Simulation summary

With LAK on r2SCAN geometries, we obtain for an O atom (bonded to 2 In and 2 Zn at 1.97 to 2.24 Å) in amorphous InGaZnO$_4$ (defect-free quenched configuration #1) (remark: such values missed their lab check; a learned potential made the glass) a quadrupole coupling C_Q of ¹⁷O of -3.07 MHz.